Computed values

trigonal SnSi5Ge6 in No. 156, neutral interstitial oxygen atom, 36-atom cell | GFN1-xTB (tight binding) | calculated gap between filled and empty levels: 0.038 eV
FeMoPSb in Pm, W substituting for Mo (site 2 of 2), 12.5% W | PBE | density of states within about 0.4 eV of the Fermi level: 0.797 states/eV per atom | spin polarisation near the Fermi level: -19.37 % | net spin moment of the cell: 8.194 μB | largest spin moment on one atom: 1.099 μB
rock-salt zinc oxide in No. 225, (001) face, 6.5 Å film | HSE06@PBE | calculated band gap: 2.29 eV [observed: bulk ZnO (P63mc): band gap = 3.44 eV (0 K, direct)]
monoclinic Cd2Mg7ZnTe10 in No. 6 | SevenNet-l3i5 (machine-learned potential) | bulk modulus: 33 GPa